Calculated properties

Formula	Space group	Case	Functional	Result
Sc₄Ru₃Pd	P4/mmm	Ag_Pd defect, 1 in 4	r2SCAN meta-GGA	D(E) averaged from about 0.4 eV below to about 0.4 eV above EF 0.496 states/eV per atom
Ag₂Se (010)	Pnma	4.8 Å film	HSE06 hybrid DFT	IP 6.22 eV
BaMgH₄ (110)	Cmcm	7.9 Å film	PBEsol+D3(BJ)	IP 3.36 eV
VSe2	P63/mmc	sheet, 4 layers	rVV10	D(E) averaged from about 0.2 eV below to about 0.2 eV above EF 0.441 states/eV per atom; degree of spin polarisation around EF -28.00 %; maximum site-projected spin moment 0.949 μ_B